Computed values

Crystal	Space group	Case	Method	Remark	Electron effective mass m* [m_e]
Ge7Si3	R3m	at 1 GPa	LDA	-	0.26
LaYGa2O6	P4/mmm	at 3 GPa	PBE	-	0.57
KLiCu2Te2	#164	-	WC	-	0.13
La4O4SSe	#10	+3.6% biaxial strain parallel to (001), zero out-of-plane strain	PBE	-	1.03
ordered Zr0.5Ti0.5O2	#115	under 20 GPa pressure	TPSS	doubtful	0.96
Sn3CdO4	C2/m	on the lattice of Sn3GeO4	LDA	-	0.57
Mg5Zn2O7	#139	-2.4% [001] uniaxial strain	PBE	-	0.31
monoclinic GaAlO3	#12	[001]–[010] shear strain: +4.5%	LDA	-	0.34
Ag2HOI	#62	-	PBE+D4	-	0.30
Mg2TiO4	#91	-4.5% biaxial strain parallel to (001), zero out-of-plane strain	LDA	-	2.10
Al4Ga3As7	R3m	-	LDA	-	0.05
Sn3Ge3N8	Pm	-	PBE	-	0.17
Cs2LiGaCl6	#166	-	PBE	-	0.81
Al6P5As	#8	lattice parameters set to Ga6P5As values	r2SCAN	doubtful	0.32
Ba3Sn2TiO9	P4/mmm	+0.8% biaxial strain in the (100) plane	PBEsol	-	0.24
Bi3SbS3Te3	-	free-standing 2D crystal, +2% in-plane biaxial strain	PBE	-	0.11
ordered Sn0.25Si0.75O2	#71	-	LDA	-	0.34
chalcopyrite MgGeP2	-	-	r²SCAN+rVV10	-	0.35
NaBiSeTe	#160	-	WC	-	0.15
GeSnO3	#38	-	LAK	-	0.35
ordered Hf0.25Zr0.75S2	#1	-1.6% [100] uniaxial strain	PBE	-	0.64
Pb2ZrGeN4	#8	-3% biaxial strain parallel to (100), zero out-of-plane strain	PBEsol	-	0.44
LaGa3B4O12	#155	-	PBE	-	0.65
KCNSe	Pbcm	-	vdW-DF	-	0.61